Within DFT-r2SCAN, wurtzite ZnO with Li on 8.33% of the cation sites and Y on 8.33% of the cation sites (stress-free, one quasi-random Zn40Li4Y4O48 cell, uniform polarization reversal through the layered hexagonal structure) (remark: the same calculation in r2SCAN+rVV10 missed its lab check; real films switch at far lower fields) is found to have a forward-switching intrinsic E$_c$, from the steepest gradient of the energy–polarization path of 11.7 MV/cm and an ideal coercive field from the steepest point of the switching energy profile, backward of 12.0 MV/cm.
Within HISS, iron replacing titanium in rutile TiO$_2$ (total spin moment of 4 μB in the +2 charge state and 3 μB in the +1 charge state) (remark: one charge is never the lowest (negative U); the spin is unsure; a lower electronic state was found; depends on the cell's size; such values missed their lab check) is found to have an emission bandwidth at 0 K for electron capture by a center of charge +2 of 0.54 eV.
An O atom (of a hydroxyl; neighbours In at 2.17 Å (which has 5 O), In at 2.33 Å (6 O), In at 2.34 Å (5 O); H at 0.970 Å; 0.97 Å from the defect) at interstitial H (charge +1; as a hydroxyl; nearest metals In at 2.5 Å, In at 2.5 Å, In at 2.6 Å, In at 2.7 Å and In at 3.5 Å) in amorphous In-Zn oxide (In:Zn = 1:2) was studied in LAK ΔSCF on r2SCAN geometries (remark: a learned potential made the glass; includes a lasting rearrangement of the glass; without the cell's charged background, about 0.2 eV higher per unit of positive charge), where its O 1s core-level shift (CLS) from the mean O binding energy in the pristine film equals 1.97 eV.
Within rev-vdW-DF2, a single P adatom on uncoated ZrN(100) (remark: not checked against measurements; the program warned about an electronic state) is found to have an adatom adsorption energy E$_{ads}$ (gas-phase atom as zero, negative if bound) of -4.474 eV.